First-principles data

| compound | symmetry | system | theory | remark | result |
|---|---|---|---|---|---|
| K<sub>2</sub>PdO<sub>2</sub> | Cmc2<sub>1</sub>, orthorhombic | barium dopant on a potassium site (BaK) (18-fold site), sublattice concentration 1/12 | DFT-HSE06 | - | calculated largest energy gap near the Fermi level 1.653 eV; calculated HOMO-LUMO gap 0.946 eV; total spin magnetic moment of the cell 1 Bohr magnetons; largest on-site spin moment 0.388 Bohr magnetons |
| HfSnPtSe<sub>6</sub> | Cm, monoclinic | sheet, 2 ML | r2SCAN+D3(BJ)-ATM | - | ionization potential (IP) 5.9 eV |
| CeAgSi<sub>2</sub> | Cmcm, orthorhombic | (001) face, 8.3-Å-thick slab | HSE03 | doubtful | work function Φ 3.8 eV |
| Al | I4/mmm, tetragonal | substitutional lead impurity (PbAl), sublattice concentration 1/36 | DFT-r2SCAN | - | electronic density of states near the Fermi level (within about 0.4 eV) 0.393 states/eV per atom |
| Ti<sub>2</sub>V<sub>2</sub>Si<sub>3</sub> | C2/m, monoclinic | - | SG4 | - | electronic density of states near the Fermi level (within about 0.4 eV) 0.653 states/eV per atom |
| Ti<sub>2</sub>C | I4<sub>1</sub>/amd, tetragonal | magnesium dopant on a titanium site (MgTi), sublattice concentration 1/16 | DFT-r2SCAN | - | substitution energy E<sub>sub</sub> 2.0 eV |
| CdIn<sub>2</sub>GeN<sub>4</sub> | I-42m, tetragonal | neutral germanium-site vacancy (VGe), supercell of 32 atoms | PBEsol+SOC | - | total spin magnetic moment of the cell 3.924 Bohr magnetons; largest on-site spin moment 0.558 Bohr magnetons; maximum on-site orbital magnetic moment (absolute value) 0.003 Bohr magnetons |
| InAsS3 | Pnma | Si substituting for As, 1 in 8 | DFT (LDA) | doubtful | total spin magnetic moment of the cell 0.257 Bohr magnetons; largest on-site spin moment 0.056 Bohr magnetons |